Simulation summary

Q: What does DFT-PBEsol give for Ta at the symmetric Σ9 (221)[1-10] tilt GB in Ir (fcc) (segregant areal density 1.13 nm^-2) (remark: the same calculation in r2SCAN missed its lab check)?
A: The minimum segregation energy over all sites, relative to the most stable bulk Ir site (negative if bound) is -0.26 eV.